First-principles data

Q: What does B2GP-PLYP-D3(BJ)//ωB97X-D3(BJ) give for gaseous InMe(CF3) (name: methyl(trifluoromethyl)indium) (remark: not checked against measurements)?
A: The vertical IE is 7.85 eV, the adiabatic ionization potential is 6.76 eV, the EA_v is 1.56 eV, the adiabatic electron affinity (AEA) is 2.08 eV and the vertical detachment energy of the anion is 2.41 eV.

Q: What does r2SCAN-D4//ωB97X-D3(BJ) give for gaseous GeEt (name: ethylgermanium) (remark: not checked against measurements)?
A: The vertical IE is 7.10 eV, the adiabatic ionization potential is 6.90 eV, the EA_v is 0.98 eV, the adiabatic electron affinity (AEA) is 1.03 eV and the vertical detachment energy of the anion is 1.07 eV.

Task: estimate the B2GP-PLYP-D3(BJ)//ωB97X-D3(BJ) result for gaseous MnH(CO)4 (name: tetracarbonylhydridomanganese) (remark: not checked against measurements).
Answer: vertical IE 9.52 eV, EA_v 2.70 eV, adiabatic electron affinity (AEA) 2.88 eV and vertical detachment energy of the anion 3.07 eV

Q: What does CCSD(T)//ωB97X-D3(BJ) give for gaseous GeMe3 (name: trimethylgermanium) (remark: not checked against measurements)?
A: The vertical IE is 7.32 eV, the adiabatic ionization potential is 6.33 eV, the EA_v is 0.58 eV, the adiabatic electron affinity (AEA) is 1.26 eV and the vertical detachment energy of the anion is 1.79 eV.

Task: estimate the PBE0-D3(BJ)//ωB97X-D3(BJ) result for gaseous SnH(CF3) (name: hydrido(trifluoromethyl)tin) (remark: not checked against measurements).
Answer: vertical IE 9.36 eV, adiabatic ionization potential 8.83 eV, EA_v 1.66 eV, adiabatic electron affinity (AEA) 1.75 eV and vertical detachment energy of the anion 1.82 eV

Task: estimate the r2SCAN-D4//ωB97X-D3(BJ) result for gaseous Al(SiH3)Cl2 (name: dichloro(silyl)aluminium) (remark: not checked against measurements).
Answer: vertical IE 10.09 eV, adiabatic ionization potential 9.27 eV, EA_v 0.48 eV, adiabatic electron affinity (AEA) 1.35 eV and vertical detachment energy of the anion 2.27 eV

Task: estimate the CCSD(T)//ωB97X-D3(BJ) result for gaseous SnMeBr (name: bromo(methyl)tin) (remark: not checked against measurements).
Answer: vertical IE 8.76 eV, adiabatic ionization potential 8.50 eV, EA_v 1.11 eV, adiabatic electron affinity (AEA) 1.28 eV and vertical detachment energy of the anion 1.36 eV

Task: estimate the CCSD(T)//ωB97X-D3(BJ) result for gaseous YCl3(C2H4) (name: trichloro(ethylene)yttrium) (remark: not checked against measurements).
Answer: vertical IE 11.24 eV, EA_v 0.77 eV, adiabatic electron affinity (AEA) 1.79 eV and vertical detachment energy of the anion 2.61 eV

Q: What does PBE0-D3(BJ)//ωB97X-D3(BJ) give for gaseous SbCl2(SH) (name: dichloro(sulfanyl)antimony) (remark: not checked against measurements)?
A: The vertical IE is 9.94 eV, the adiabatic ionization potential is 9.47 eV, the EA_v is 0.47 eV, the adiabatic electron affinity (AEA) is 1.91 eV and the vertical detachment energy of the anion is 3.19 eV.

Task: estimate the ωB97M-V//ωB97X-D3(BJ) result for gaseous SiClBrI2 (name: bromochlorodiiodosilane).
Answer: vertical IE 9.70 eV

Task: estimate the r2SCAN-D4//ωB97X-D3(BJ) result for gaseous GeH2(OMe)2 (name: dimethoxygermane) (remark: not checked against measurements).
Answer: vertical IE 9.57 eV and adiabatic ionization potential 9.27 eV

Q: What does r2SCAN-D4//ωB97X-D3(BJ) give for gaseous Mg(allyl) (name: (allyl)magnesium) (remark: not checked against measurements)?
A: The vertical IE is 6.92 eV, the adiabatic ionization potential is 6.78 eV, the EA_v is 0.74 eV, the adiabatic electron affinity (AEA) is 0.83 eV and the vertical detachment energy of the anion is 1.44 eV.